Relaxed structures from a DFT study of atomic N adsorbed on Ru(0001) precovered with 1.9 (MeCp) per nm²

They can include metastable forms and reference structures, such as a clean host or a free molecule. Learned potentials proposed many of the starting structures, and made any amorphous part.

A slab (C18H21NRu100), relaxed in rev-vdW-DF2 with the first 50 atoms held:
140
Lattice="13.5531 0 0 -6.7765 11.7373 0 0 0 22.5" pbc="T T F"
Ru 0 1.565 6
Ru 2.711 1.565 6
Ru 5.421 1.565 6
Ru 8.132 1.565 6
Ru 10.842 1.565 6
Ru -1.355 3.912 6
Ru 1.355 3.912 6
Ru 4.066 3.912 6
Ru 6.777 3.912 6
Ru 9.487 3.912 6
Ru -2.711 6.26 6
Ru 0 6.26 6
Ru 2.711 6.26 6
Ru 5.421 6.26 6
Ru 8.132 6.26 6
Ru -4.066 8.607 6
Ru -1.355 8.607 6
Ru 1.355 8.607 6
Ru 4.066 8.607 6
Ru 6.776 8.607 6
Ru -5.421 10.955 6
Ru -2.711 10.955 6
Ru 0 10.955 6
Ru 2.711 10.955 6
Ru 5.421 10.955 6
Ru 1.355 0.782 8.138
Ru 4.066 0.782 8.138
Ru 6.777 0.782 8.138
Ru 9.487 0.782 8.138
Ru 12.198 0.782 8.138
Ru 0 3.13 8.138
Ru 2.711 3.13 8.138
Ru 5.421 3.13 8.138
Ru 8.132 3.13 8.138
Ru 10.843 3.13 8.138
Ru -1.355 5.477 8.138
Ru 1.355 5.477 8.138
Ru 4.066 5.477 8.138
Ru 6.777 5.477 8.138
Ru 9.487 5.477 8.138
Ru -2.711 7.825 8.138
Ru 0 7.825 8.138
Ru 2.711 7.825 8.138
Ru 5.421 7.825 8.138
Ru 8.132 7.825 8.138
Ru -4.066 10.172 8.138
Ru -1.355 10.172 8.138
Ru 1.355 10.172 8.138
Ru 4.066 10.172 8.138
Ru 6.777 10.172 8.138
Ru 8.133 6.258 10.229
Ru 5.424 10.953 10.239
Ru -0.005 1.569 10.283
Ru 2.721 1.565 10.262
Ru 5.416 1.558 10.27
Ru 8.13 1.559 10.277
Ru 10.835 1.563 10.271
Ru -1.363 3.918 10.282
Ru 1.351 3.925 10.275
Ru 4.059 3.907 10.264
Ru 6.773 3.922 10.3
Ru 9.487 3.922 10.279
Ru -2.719 6.263 10.273
Ru -0.003 6.261 10.259
Ru 2.709 6.261 10.263
Ru 5.431 6.256 10.299
Ru -4.071 8.602 10.311
Ru -1.347 8.603 10.275
Ru 1.358 8.614 10.271
Ru 4.06 8.61 10.282
Ru 6.781 8.598 10.289
Ru -5.417 10.956 10.272
Ru -2.707 10.954 10.269
Ru -0.002 10.959 10.259
Ru 2.713 10.96 10.265
Ru 1.358 0.768 12.335
Ru 6.767 0.781 12.324
Ru -0.028 3.138 12.313
Ru 5.451 3.148 12.322
Ru 8.108 3.074 12.32
Ru 10.826 3.152 12.326
Ru 4.093 5.482 12.332
Ru 2.74 7.811 12.332
Ru 5.36 7.831 12.331
Ru -2.682 7.868 12.32
Ru -4.052 10.137 12.337
Ru 6.79 10.136 12.329
Ru -1.341 10.177 12.323
Ru 1.327 10.209 12.316
Ru 4.079 0.774 12.444
Ru 12.176 0.788 12.361
Ru 2.735 3.12 12.382
Ru 6.699 5.439 12.416
Ru 9.547 5.43 12.397
Ru -1.362 5.48 12.449
Ru 1.356 5.476 12.363
Ru 0.005 7.856 12.38
Ru 8.122 7.907 12.41
Ru 4.067 10.161 12.371
Ru 9.462 0.81 12.462
N 8.149 6.253 13.395
C 1.718 2.221 14.425
C 1.031 7.009 14.424
C 5.007 11.078 14.412
C 3.101 0.333 14.518
C 1.697 0.764 14.455
C 11.693 0.797 14.472
C 3.088 2.683 14.507
C -0.551 5.276 14.54
C 0.902 5.557 14.472
C -1.255 6.53 14.529
C -0.275 7.639 14.52
C 3.672 10.507 14.474
C 2.732 11.646 14.539
C 10.252 1.137 14.574
C 3.961 1.484 14.591
H 0.859 2.826 14.73
H 1.948 7.521 14.742
H 5.894 10.521 14.73
H 10.288 3.285 14.946
H -2.26 6.658 14.939
H -3.387 11.089 14.902
H 0.912 0.206 14.968
H 12.434 1.383 15.024
H 3.375 3.615 15
H -0.958 4.376 15.004
H 1.629 4.958 15.025
H 3.478 9.561 14.985
H 1.735 11.558 14.977
H 5.871 2.374 15.105
H -1.444 9.384 15.056
H 5.829 0.599 15.233
H 8.716 2.517 15.234
H 0.315 9.604 15.2
C 9.803 2.365 15.319
C -0.503 8.882 15.342
C 5.239 1.516 15.387
H 10.061 2.264 16.391
H -0.563 8.629 16.417
H 5.005 1.604 16.465

A slab (C18H21NRu100), relaxed in rev-vdW-DF2 with the first 50 atoms held:
140
Lattice="13.5531 0 0 -6.7765 11.7373 0 0 0 22.5" pbc="T T F"
Ru 0 1.565 6
Ru 2.711 1.565 6
Ru 5.421 1.565 6
Ru 8.132 1.565 6
Ru 10.842 1.565 6
Ru -1.355 3.912 6
Ru 1.355 3.912 6
Ru 4.066 3.912 6
Ru 6.777 3.912 6
Ru 9.487 3.912 6
Ru -2.711 6.26 6
Ru 0 6.26 6
Ru 2.711 6.26 6
Ru 5.421 6.26 6
Ru 8.132 6.26 6
Ru -4.066 8.607 6
Ru -1.355 8.607 6
Ru 1.355 8.607 6
Ru 4.066 8.607 6
Ru 6.776 8.607 6
Ru -5.421 10.955 6
Ru -2.711 10.955 6
Ru 0 10.955 6
Ru 2.711 10.955 6
Ru 5.421 10.955 6
Ru 1.355 0.782 8.138
Ru 4.066 0.782 8.138
Ru 6.777 0.782 8.138
Ru 9.487 0.782 8.138
Ru 12.198 0.782 8.138
Ru 0 3.13 8.138
Ru 2.711 3.13 8.138
Ru 5.421 3.13 8.138
Ru 8.132 3.13 8.138
Ru 10.843 3.13 8.138
Ru -1.355 5.477 8.138
Ru 1.355 5.477 8.138
Ru 4.066 5.477 8.138
Ru 6.777 5.477 8.138
Ru 9.487 5.477 8.138
Ru -2.711 7.825 8.138
Ru 0 7.825 8.138
Ru 2.711 7.825 8.138
Ru 5.421 7.825 8.138
Ru 8.132 7.825 8.138
Ru -4.066 10.172 8.138
Ru -1.355 10.172 8.138
Ru 1.355 10.172 8.138
Ru 4.066 10.172 8.138
Ru 6.777 10.172 8.138
Ru 5.421 1.563 10.249
Ru 10.839 1.57 10.23
Ru -0.002 6.263 10.246
Ru -0.005 1.564 10.287
Ru 2.714 1.569 10.262
Ru 8.138 1.569 10.282
Ru -1.365 3.907 10.29
Ru 1.358 3.91 10.273
Ru 4.069 3.907 10.276
Ru 6.769 3.915 10.274
Ru 9.497 3.909 10.292
Ru -2.708 6.265 10.261
Ru 2.715 6.262 10.277
Ru 5.42 6.261 10.268
Ru 8.129 6.268 10.275
Ru -4.067 8.603 10.288
Ru -1.365 8.603 10.268
Ru 1.349 8.615 10.269
Ru 4.075 8.6 10.255
Ru 6.775 8.599 10.271
Ru -5.419 10.958 10.286
Ru -2.718 10.953 10.265
Ru -0.004 10.958 10.287
Ru 2.708 10.962 10.289
Ru 5.414 10.952 10.284
Ru 1.33 0.767 12.33
Ru 6.809 0.774 12.336
Ru 0.047 3.145 12.311
Ru 8.09 3.176 12.322
Ru 1.348 5.473 12.304
Ru 4.067 5.463 12.311
Ru 6.82 5.487 12.321
Ru 9.465 5.465 12.329
Ru 8.119 7.821 12.333
Ru 4.083 10.126 12.35
Ru -4.093 10.174 12.322
Ru -1.346 10.197 12.323
Ru 1.318 10.208 12.335
Ru 6.813 10.185 12.323
Ru 12.269 0.743 12.393
Ru 4.056 0.785 12.372
Ru 9.41 0.757 12.407
Ru 5.445 3.14 12.392
Ru 10.835 3.188 12.398
Ru -1.358 5.452 12.41
Ru -2.74 7.837 12.449
Ru -0.025 7.829 12.352
Ru 2.708 7.814 12.351
Ru 2.673 3.146 12.462
Ru 5.429 7.816 12.471
N 10.847 1.553 13.404
C 2.941 9.133 14.419
C 3.904 1.31 14.479
C 5.176 2.034 14.451
C 4.921 3.457 14.483
C 3.449 3.629 14.52
C -1.912 5.761 14.518
C -0.536 6.183 14.464
C -2.741 6.985 14.547
C -0.474 7.652 14.461
C 3.094 7.693 14.478
C 4.248 9.764 14.481
C 2.83 2.327 14.565
C 4.547 7.429 14.555
C -1.874 8.129 14.551
C 5.252 8.681 14.598
H 2.019 9.659 14.696
H 6.115 1.587 14.79
H 0.293 5.558 14.807
H -1.602 10.27 14.801
H 3.809 0.38 15.047
H 1.081 1.098 14.973
H 5.607 4.162 14.957
H 2.98 4.508 14.971
H -2.239 4.823 14.967
H 4.953 6.515 14.992
H -3.743 6.998 14.981
H 2.363 7.042 14.963
H 0.301 8.169 15.037
H 7.073 9.793 15.01
H 4.395 10.734 14.962
H -3.259 9.688 15.141
H 0.818 2.84 15.2
C -2.191 9.431 15.228
C 1.559 2.034 15.316
H 7.208 8.037 15.269
C 6.53 8.899 15.363
H -1.925 9.37 16.301
H 1.785 1.916 16.394
H 6.296 9.05 16.434

A slab (C18H21NRu100), relaxed in rev-vdW-DF2 with the first 50 atoms held:
140
Lattice="13.5531 0 0 -6.7765 11.7373 0 0 0 22.5" pbc="T T F"
Ru 0 1.565 6
Ru 2.711 1.565 6
Ru 5.421 1.565 6
Ru 8.132 1.565 6
Ru 10.842 1.565 6
Ru -1.355 3.912 6
Ru 1.355 3.912 6
Ru 4.066 3.912 6
Ru 6.777 3.912 6
Ru 9.487 3.912 6
Ru -2.711 6.26 6
Ru 0 6.26 6
Ru 2.711 6.26 6
Ru 5.421 6.26 6
Ru 8.132 6.26 6
Ru -4.066 8.607 6
Ru -1.355 8.607 6
Ru 1.355 8.607 6
Ru 4.066 8.607 6
Ru 6.776 8.607 6
Ru -5.421 10.955 6
Ru -2.711 10.955 6
Ru 0 10.955 6
Ru 2.711 10.955 6
Ru 5.421 10.955 6
Ru 1.355 0.782 8.138
Ru 4.066 0.782 8.138
Ru 6.777 0.782 8.138
Ru 9.487 0.782 8.138
Ru 12.198 0.782 8.138
Ru 0 3.13 8.138
Ru 2.711 3.13 8.138
Ru 5.421 3.13 8.138
Ru 8.132 3.13 8.138
Ru 10.843 3.13 8.138
Ru -1.355 5.477 8.138
Ru 1.355 5.477 8.138
Ru 4.066 5.477 8.138
Ru 6.777 5.477 8.138
Ru 9.487 5.477 8.138
Ru -2.711 7.825 8.138
Ru 0 7.825 8.138
Ru 2.711 7.825 8.138
Ru 5.421 7.825 8.138
Ru 8.132 7.825 8.138
Ru -4.066 10.172 8.138
Ru -1.355 10.172 8.138
Ru 1.355 10.172 8.138
Ru 4.066 10.172 8.138
Ru 6.777 10.172 8.138
Ru 10.843 1.563 10.245
Ru 2.714 6.25 10.25
Ru -0.007 1.556 10.277
Ru 2.71 1.559 10.262
Ru 5.422 1.565 10.274
Ru 8.138 1.556 10.299
Ru -1.366 3.911 10.3
Ru 1.367 3.906 10.283
Ru 4.073 3.919 10.252
Ru 6.778 3.925 10.282
Ru 9.499 3.91 10.278
Ru -2.708 6.257 10.255
Ru 0.003 6.261 10.277
Ru 5.41 6.264 10.251
Ru 8.137 6.261 10.261
Ru -4.072 8.597 10.293
Ru -1.345 8.605 10.292
Ru 1.354 8.611 10.263
Ru 4.056 8.601 10.28
Ru 6.777 8.608 10.275
Ru -5.426 10.954 10.256
Ru -2.714 10.966 10.293
Ru 0 10.96 10.254
Ru 2.707 10.964 10.279
Ru 5.429 10.965 10.299
Ru 6.795 0.797 12.339
Ru 5.442 3.137 12.324
Ru 8.077 3.126 12.314
Ru 0.026 3.178 12.314
Ru -1.347 5.453 12.338
Ru 1.364 5.457 12.322
Ru 4.069 5.478 12.311
Ru -2.69 7.834 12.322
Ru 5.406 7.833 12.322
Ru -4.064 10.149 12.32
Ru 4.099 10.121 12.313
Ru -1.374 10.185 12.321
Ru 6.758 10.179 12.34
Ru 12.271 0.725 12.404
Ru 1.348 0.771 12.448
Ru 4.071 0.772 12.383
Ru 9.408 0.75 12.404
Ru 2.716 3.152 12.373
Ru 10.857 3.213 12.403
Ru 6.756 5.467 12.375
Ru 9.503 5.468 12.446
Ru -0.008 7.823 12.371
Ru 2.731 7.808 12.389
Ru 8.139 7.832 12.381
Ru 1.357 10.184 12.442
N 10.847 1.561 13.382
C 3.709 2.301 14.423
C 6.999 6.738 14.425
C 1.59 7.382 14.438
C 2.2 0.51 14.531
C 3.648 0.839 14.507
C 1.435 1.724 14.532
C 2.373 2.862 14.485
C 8.66 5.079 14.53
C 7.201 5.304 14.486
C 9.31 6.359 14.527
C 8.287 7.434 14.505
C 0.299 8.082 14.495
C 2.676 8.334 14.502
C 0.643 9.523 14.513
C 2.07 9.681 14.534
H 4.597 2.851 14.755
H 1.688 6.347 14.783
H 6.074 7.22 14.76
H 0.429 1.807 14.947
H -0.041 10.261 14.93
H 2.157 3.812 14.977
H 9.103 4.176 14.951
H 6.496 4.632 14.978
H -3.257 6.523 14.96
H 3.633 8.117 14.98
H 2.578 10.544 14.967
H -4.939 11.319 14.969
H -0.973 6.496 15.238
H -1.726 8.115 15.246
H -4.168 9.156 15.219
H -2.213 10.754 15.227
H 5.634 0.445 15.264
H 7.611 9.341 15.264
C 4.598 0.102 15.418
C -0.784 7.568 15.411
C 8.437 8.628 15.414
H 4.332 0.271 16.479
H -0.494 7.701 16.471
H 8.433 8.312 16.475

A slab (C18H21NRu100), relaxed in rev-vdW-DF2 with the first 50 atoms held:
140
Lattice="13.5531 0 0 -6.7765 11.7373 0 0 0 22.5" pbc="T T F"
Ru 0 1.565 6
Ru 2.711 1.565 6
Ru 5.421 1.565 6
Ru 8.132 1.565 6
Ru 10.842 1.565 6
Ru -1.355 3.912 6
Ru 1.355 3.912 6
Ru 4.066 3.912 6
Ru 6.777 3.912 6
Ru 9.487 3.912 6
Ru -2.711 6.26 6
Ru 0 6.26 6
Ru 2.711 6.26 6
Ru 5.421 6.26 6
Ru 8.132 6.26 6
Ru -4.066 8.607 6
Ru -1.355 8.607 6
Ru 1.355 8.607 6
Ru 4.066 8.607 6
Ru 6.776 8.607 6
Ru -5.421 10.955 6
Ru -2.711 10.955 6
Ru 0 10.955 6
Ru 2.711 10.955 6
Ru 5.421 10.955 6
Ru 1.355 0.782 8.138
Ru 4.066 0.782 8.138
Ru 6.777 0.782 8.138
Ru 9.487 0.782 8.138
Ru 12.198 0.782 8.138
Ru 0 3.13 8.138
Ru 2.711 3.13 8.138
Ru 5.421 3.13 8.138
Ru 8.132 3.13 8.138
Ru 10.843 3.13 8.138
Ru -1.355 5.477 8.138
Ru 1.355 5.477 8.138
Ru 4.066 5.477 8.138
Ru 6.777 5.477 8.138
Ru 9.487 5.477 8.138
Ru -2.711 7.825 8.138
Ru 0 7.825 8.138
Ru 2.711 7.825 8.138
Ru 5.421 7.825 8.138
Ru 8.132 7.825 8.138
Ru -4.066 10.172 8.138
Ru -1.355 10.172 8.138
Ru 1.355 10.172 8.138
Ru 4.066 10.172 8.138
Ru 6.777 10.172 8.138
Ru 8.135 6.261 10.245
Ru -0.003 1.556 10.293
Ru 2.711 1.565 10.279
Ru 5.42 1.562 10.259
Ru 8.132 1.565 10.273
Ru 10.841 1.567 10.272
Ru -1.361 3.91 10.255
Ru 1.353 3.921 10.29
Ru 4.067 3.912 10.259
Ru 6.777 3.917 10.286
Ru 9.497 3.924 10.299
Ru -2.716 6.25 10.278
Ru -0.002 6.258 10.26
Ru 2.716 6.264 10.272
Ru 5.429 6.258 10.292
Ru -4.077 8.609 10.299
Ru -1.341 8.602 10.285
Ru 1.357 8.613 10.258
Ru 4.066 8.621 10.283
Ru 6.787 8.609 10.281
Ru -5.418 10.953 10.255
Ru -2.711 10.961 10.28
Ru 0.002 10.961 10.268
Ru 2.702 10.961 10.255
Ru 5.425 10.954 10.262
Ru 1.372 0.789 12.32
Ru 9.476 0.784 12.328
Ru 0.004 3.109 12.32
Ru 2.679 3.121 12.326
Ru 8.181 3.071 12.329
Ru 10.82 3.136 12.341
Ru 4.091 5.493 12.332
Ru 2.736 7.825 12.327
Ru 5.366 7.819 12.316
Ru -2.689 7.867 12.315
Ru -4.052 10.149 12.336
Ru -1.363 10.154 12.313
Ru 1.346 10.176 12.316
Ru 4.068 0.775 12.426
Ru 6.786 0.766 12.401
Ru 12.211 0.787 12.367
Ru 5.414 3.158 12.356
Ru 9.561 5.42 12.405
Ru -1.362 5.467 12.448
Ru 1.367 5.465 12.372
Ru 6.714 5.458 12.392
Ru 0.002 7.836 12.375
Ru 8.147 7.911 12.405
Ru 4.049 10.161 12.375
Ru 6.788 10.165 12.462
N 8.145 6.265 13.389
C 6.567 2.058 14.447
C 1.111 6.802 14.42
C 4.308 11.468 14.433
C 12.387 0.382 14.487
C 4.744 0.576 14.544
C 6.221 0.659 14.525
C 4.234 1.921 14.483
C 5.353 2.882 14.485
C -0.523 5.121 14.542
C 0.932 5.364 14.492
C -1.196 6.39 14.525
C -0.186 7.479 14.497
C 4.487 10.03 14.49
C 5.944 9.787 14.558
C 6.628 11.047 14.589
H 10.162 0.232 14.744
H 2.035 7.295 14.745
H 7.536 2.455 14.772
H 1.667 0.447 14.932
H 3.246 2.206 14.856
H -2.19 6.547 14.948
H 12.522 1.327 15.021
H -0.955 4.214 14.965
H 1.649 4.71 14.993
H 6.364 8.872 14.98
H 3.769 9.37 14.98
H -2.566 11.486 15.012
H 0.078 11.657 15.014
H 4.4 4.724 15.116
H -1.298 9.22 15.149
H 6.173 4.755 15.207
H 0.474 9.404 15.215
H -4.948 10.432 15.223
C -5.631 11.289 15.317
C 5.289 4.115 15.354
C -0.354 8.695 15.374
H 5.238 3.831 16.423
H -0.366 8.408 16.443
H -5.836 11.463 16.391
